DFT results

Q: What does r2SCAN meta-GGA give for the (10-10) surface of La2Pd4InAl (P-3m1) (3.9 Å film)?
A: The surface energy is 1.4 J/m2.

Task: estimate the DD-RSH-CAM result for neutral B on the Al site (B(Al)) in orthorhombic Ga3Al2B3P8 (P222, orthorhombic) (simulation box of 32 atoms).
Answer: computed widest gap near the Fermi level 1.615 eV and computed gap between filled and empty levels 1.615 eV